{"compound": "ordered W₀.₄Mo₀.₆S₁.₂Se₀.₈", "space_group": "Cm, No. 8", "system": "neutral V_W (next to 3 S and 3 Se), 30-atom cell", "method": "r2SCAN+D3(BJ)", "remark": "doubtful: the moment doesn't fit the electron count, so bands are partly filled on this k-mesh", "net spin moment of the cell [μB]": 0.667, "largest spin moment on one atom [μB]": 0.192}
{"compound": "TiCaGeO₅", "space_group": "C2/c, No. 15", "system": "Bi_Ge, 1 in 4", "method": "AM05", "net spin moment of the cell [μB]": 0.999, "largest spin moment on one atom [μB]": 0.231}
{"compound": "NiPt₃Ti₄Ge₄", "space_group": "Amm2, No. 38", "system": "neutral V_Ge (next to 1 Ni, 3 Pt and 6 Ti), 24-atom cell", "method": "PBEsol", "remark": "doubtful", "net spin moment of the cell [μB]": 0.195, "largest spin moment on one atom [μB]": 0.034}
{"compound": "delafossite AgAlO2", "space_group": "R-3m", "system": "Cr substituting for Al, 1 in 16", "method": "r²SCAN", "net spin moment of the cell [μB]": 3, "largest spin moment on one atom [μB]": 2.561}
{"compound": "TbKS₂", "space_group": "R3̄m, No. 166", "system": "Sr_Tb, 1 in 7", "method": "r²SCAN", "net spin moment of the cell [μB]": 37, "largest spin moment on one atom [μB]": 6.050}
{"compound": "BaHfS3", "space_group": "Cmmm", "system": "V substituting for Hf, 1 in 6", "method": "LDA", "net spin moment of the cell [μB]": 1, "largest spin moment on one atom [μB]": 1.047}
{"compound": "CoCa₅O₆", "space_group": "C2/m, No. 12", "system": "neutral Caᵢ, 36-atom cell", "method": "r2SCAN+rVV10", "net spin moment of the cell [μB]": 7, "largest spin moment on one atom [μB]": 2.622}
{"compound": "ordered Mg₀.₄Zn₀.₆S₀.₈Se₀.₂", "space_group": "Cm, No. 8", "system": "neutral V_Zn (next to 3 S and 1 Se), 30-atom cell", "method": "HSE06", "remark": "doubtful", "net spin moment of the cell [μB]": 1.999}
{"compound": "TiYSi₂O₇", "space_group": "C2, No. 5", "system": "neutral V_Si, 33-atom cell", "method": "HLE17", "net spin moment of the cell [μB]": 1, "largest spin moment on one atom [μB]": 0.681}
{"compound": "HfCuTlS₃", "space_group": "Cmcm, No. 63", "system": "Br_S (3-fold site), 1 in 18", "method": "LDA", "remark": "doubtful", "net spin moment of the cell [μB]": 0.114, "largest spin moment on one atom [μB]": 0.027}
{"compound": "ZrY₂O₅", "space_group": "C2/c, No. 15", "system": "neutral V_Zr, 32-atom cell", "method": "r²SCAN", "remark": "doubtful: the cell, or its vacuum, may be too small for this result", "net spin moment of the cell [μB]": 2, "largest spin moment on one atom [μB]": 0.715}
{"compound": "LiNaTe", "space_group": "P6̄2m, No. 189", "system": "I_Te (next to 6 Li and 3 Na), 1 in 9", "method": "HSE06", "remark": "doubtful", "net spin moment of the cell [μB]": 1}